Within LDA, a (100)-oriented surface of BrCl₅Cs₂Ge (space group I4mm, No. 107) (14.7 Å thick) is found to have an IP of 6.85 eV.
Within LDA, a (112̄0)-oriented surface of Li₄N₂Zn (space group R3̄m, No. 166) (3.6 Å thick) is found to have an IP of 3.15 eV.
A sheet of PtS₆SnTi (space group R3, No. 146) (2L) was studied in r²SCAN+rVV10 (remark: doubtful: the cells may differ in a second way, such as a distortion that only some of them made, so their differences needn't come from the stated change), where its IP equals 6.82 eV.
Within PBEsol, a (010)-oriented surface of FLaO₃Se (space group P2₁/m, No. 11) (3.7 Å thick) is found to have an IP of 6.17 eV.
Within r²SCAN, a sheet of Ge8SeS3Te4 (remark: doubtful) is found to have an IP of 4.24 eV.
A sheet of Hf₃S₈Zr (space group R3̄m, No. 166) (2L) was studied in rev-vdW-DF2, where its IP equals 6.51 eV.
Within r²SCAN+D3(BJ)-ATM, a (100)-oriented surface of BaCaTe₄ (space group P4/nbm, No. 125) (3.4 Å thick) is found to have an IP of 4.69 eV.
Within HISS, a (010)-oriented surface of O₆PbSnSr₂ (space group P2₁/c, No. 14) (11.8 Å thick) is found to have an IP of 7.54 eV.
A neutral Se vacancy defect (next to 1 In and 2 Sb) in a sheet of InSbSe₃ (20-atom supercell) was studied in LDA, where its IP equals 5.10 eV.
Within r²SCAN, a (010)-oriented surface of CdO₂Zn (space group Cmc2₁, No. 36) (19.0 Å thick) is found to have an IP of 5.52 eV.
Within PBEsol, a (110)-oriented surface of Au₅Cs₄K (space group P4/mmm, No. 123) (11.7 Å thick) is found to have an IP of 3.04 eV.
A (010)-oriented surface of double perovskite Ca₂CoO₆Te (11.2 Å thick) was studied in HSE06, where its IP equals 6.30 eV.
Within HSE12s, a sheet of Hf₅Se₆Te₄ (space group Cm, No. 8) (2L) (remark: doubtful: this k-mesh is coarse for a metal) is found to have an IP of 5.23 eV.
Within HSE06, a (112̄0)-oriented surface of AuCuSi₂Y₂ (space group P6̄m2, No. 187) (4.2 Å thick) (remark: doubtful: this k-mesh is coarse for a metal) is found to have an IP of 4.15 eV.
A (100)-oriented surface of Ga₃In₂Sb₅ (space group I4̄m2, No. 119) (6.7 Å thick) was studied in HSE06, where its IP equals 4.86 eV.
A (100)-oriented surface of Al₄AsGaP₄ (space group Imm2, No. 44) (7.8 Å thick) was studied in r²SCAN, where its IP equals 5.86 eV.